crystal & symmetry & theory & elastic stiffness C11 [GPa] & elastic stiffness C12 [GPa] & elastic stiffness C13 [GPa] & elastic stiffness C22 [GPa] & elastic stiffness C23 [GPa] & elastic stiffness C33 [GPa] \\
\hline
orthorhombic TaNi$_{2}$B$_{4}$ & Immm & DFT (r2SCAN) & 587 & 157 & 140 & 495 & 149 & 598 \\